Simulation summary

Crystal; Space group; Method; Result
hexagonal lanthanum platinum bismuthide (LaPtBi); No. 186; r²SCAN+rVV10; "ε_2 at 0.5 eV excluding the intraband (Drude) term 13; ε_2 at 0.75 eV excluding the intraband (Drude) term 13; ε_2 at 1 eV excluding the intraband (Drude) term 18; ε_2 at 1.25 eV excluding the intraband (Drude) term 25; ε_2 at 1.5 eV excluding the intraband (Drude) term 26; ε_2 at 2 eV excluding the intraband (Drude) term 27"
trigonal ClH2N3Sr6; No. 164; r²SCAN; "Sr–N nearest-neighbor distance 2.59 Å; Sr–H nearest-neighbor distance 2.85 Å; Sr–Cl nearest-neighbor distance 3.12 Å"